At the HSE06 level, Al₃Ru₂ (P-3m1, No. 164) shows an E_f of -0.56 eV per atom.